At the r²SCAN level, orthorhombic PdNb$_{14}$Ta (Cmmm) shows a density of states at the Fermi level of 1.07 per eV per atom.
At the r2SCAN+rVV10 level, triclinic C$_{16}$H$_{20}$N$_{2}$OS (P$\bar{1}$) shows an average Bader volume of C of 9.5 Å^3, an average Bader volume of H of 6.7 Å^3, an average Bader volume of O of 18.4 Å^3, an average Bader volume of N of 14.2 Å^3 and an average Bader volume of S of 25.3 Å^3.
According to r²SCAN, rhombohedral ZnAu$_{2}$Sb (R$\bar{3}$m) has a width of the photon-energy range with hyperbolic dispersion of 0.00 eV and an avg. Im ε$_{inter}$ for λ from 800 to 2500 nm of 46.
According to r²SCAN, monoclinic Sn$_{5}$Ni$_{2}$La$_{4}$ (C2/m) has an Im ε$_{inter}$ at ħω = 3 eV of 14 and an Im ε$_{inter}$ at ħω = 5 eV of 7.9.
According to HSE, monoclinic Co$_{3}$NiTl$_{2}$F$_{12}$ (C2/m) has a magnitude of the largest Co magnetic moment within atomic spheres of 3.19 μ_B, a magnitude of the largest Ni magnetic moment within atomic spheres of 1.74 μ_B and a magnitude of the largest F magnetic moment within atomic spheres of 0.14 μ_B.
According to r²SCAN, Tb(SO4)F·H2O (P21/c) has an effective hole mass along a direction 2° from the a axis of 5.3 m_0, a hole effective mass along the b axis of 8.6 m_0 and a hole eff. mass (2° from ab-plane normal) of 21 m_0.
At the r²SCAN level, monoclinic NiCa$_{3}$Ge$_{3}$ (C2/m) shows an abs. cross section per particle volume (small sphere in water, 400–700 nm) of 15 μm²/μm³ and an abs. cross section per particle volume (small sphere in water, 700–1350 nm) of 8.1 μm²/μm³.
According to r2SCAN+rVV10, monoclinic C$_{12}$H$_{12}$N$_{2}$O$_{2}$ (C2/c) has an E$_{form}$ of -0.06 eV/atom.
According to HSE, double perovskite FeSr$_{2}$SbO$_{6}$ (P2$_{1}$/c) has a computed E$_{g}$ of 3.48 eV.
According to r2SCAN+U, triclinic UIn$_{2}$PbBr$_{8}$ (P$\bar{1}$) has a hole effective density of states (Nv) at 300 K of 6.9e+19 per cm³, a splitting between the top valence band and the next same-spin band of 0.24 eV and an energy separation between the spin-up and spin-down valence-band maxima of 0.03 eV.
According to r2SCAN+rVV10, NaMgBi (P4/nmm) has a nearest-neighbour bond length d(Mg–Bi) of 2.96 Å and a nearest-neighbour bond length d(Na–Bi) of 3.21 Å.
At the r2SCAN+U shifted to the HSE06 gap level, Sr2UAmO6 (P21/c) shows a n(0) of 1.99, a high-frequency relative permittivity of 3.95, a real part of the complex refractive index at 589 nm of 2.04, a birefringence in the long-wavelength limit of 0.025, a birefringence at 589 nm of 0.026 and an Abbe number (ν$_{d}$) of 20.
According to r²SCAN, monoclinic ZnBa$_{2}$F$_{6}$ (P2$_{1}$/c) has an energy spacing of the two uppermost valence bands of 0.00 eV.
At the r2SCAN+rVV10 level, orthorhombic Sn$_{2}$Ga$_{2}$Se$_{5}$ (Pna2$_{1}$) shows a Se 4p orbital occupancy per atom of 4.5 and an occupied Se 4p band centre relative to the VBM of -2.67 eV.
At the r²SCAN level, orthorhombic Au$_{2}$PtCa$_{5}$ (Pbam) shows an Im ε$_{inter}$ at ħω = 3 eV of 2.4 and an Im ε$_{inter}$ at ħω = 5 eV of 4.7.
According to r²SCAN, triclinic MgCuBa$_{2}$Sb$_{2}$F$_{14}$ (P$\bar{1}$) has an E$_{form}$ of -3.06 eV/atom.
According to r2SCAN+rVV10, tetragonal NbOF$_{3}$ (P$\bar{4}$2$_{1}$m) has an E$_{form}$ of -3.23 eV/atom.
At the r²SCAN level, rhombohedral Ca$_{3}$NaSbO$_{6}$ (R$\bar{3}$c) shows a Sb 5s orbital occupancy per atom of 0.7, an occupied Sb 5s band centre relative to the VBM of -7.06 eV, a Sb 5p orbital occupancy per atom of 1.1, an occupied Sb 5p band centre relative to the VBM of -3.86 eV, an O 2p orbital occupancy per atom of 5.3 and an occupied O 2p band centre relative to the VBM of -1.58 eV.
At the r²SCAN level, tetragonal AuPtZr$_{4}$ (P4/mcc) shows an elastic constant C$_{11}$ of 186 GPa, an elastic constant C$_{12}$ of 127 GPa, an elastic constant C$_{13}$ of 100 GPa, an elastic constant C$_{33}$ of 194 GPa, an elastic constant C$_{44}$ of 37.6 GPa and an elastic constant C$_{66}$ of 5.0 GPa.
At the r2SCAN+rVV10 level, monoclinic Pu$_{2}$NaRbBr$_{8}$ (P2/m) shows a nearest-neighbour bond length d(Pu–Br) of 2.81 Å, a nearest-neighbour bond length d(Na–Br) of 2.91 Å and a nearest-neighbour bond length d(Rb–Br) of 3.26 Å.
According to r²SCAN, monoclinic Y$_{4}$GePSe$_{2}$ (P2/m) has a density of states at the Fermi level of 0.22 per eV per atom.
At the r²SCAN level, monoclinic ordered FeSb$_{1.5}$As$_{0.5}$ (Pm) shows an E$_{form}$ of 0.05 eV/atom.
According to r²SCAN, orthorhombic Ga$_{6}$InSc$_{5}$ (Immm) has a plasma frequency ω$_{p}$ of 2.94 eV, an rms electron group velocity at E$_{F}$ of 3.89 ×10⁵ m/s, a ρ$_{0λ}$ product of 23.7 ×10⁻¹⁶ Ω m², a lowest free-carrier plasma energy of 2.34 eV, a highest plasma frequency ω$_{p}$ in any direction of 3.37 eV and a ρλ along the most favorable axis of 16.9 ×10⁻¹⁶ Ω m².
At the r²SCAN level, trigonal Sn$_{2}$SrGe$_{2}$ (P$\bar{3}$m1) shows an Im ε$_{inter}$ at ħω = 0.5 eV of 0.39, an Im ε$_{inter}$ at ħω = 0.75 eV of 2.5, an Im ε$_{inter}$ at ħω = 1 eV of 10, an Im ε$_{inter}$ at ħω = 1.25 eV of 19, an Im ε$_{inter}$ at ħω = 1.5 eV of 25 and an Im ε$_{inter}$ at ħω = 2 eV of 29.